Simulation summary

When unstrained CaSiO3 (wollastonite, P-1) is measured, the static permittivity is 6.6. LDA gives cubic CaSiO3 perovskite ([001] axis strained uniaxially by -1%) a static dielectric constant of 20.2. LDA gives RbCaIrH6 [F-43m] (remark: without LO-TO splitting) a highest optical phonon frequency at Γ of 2016 cm⁻¹.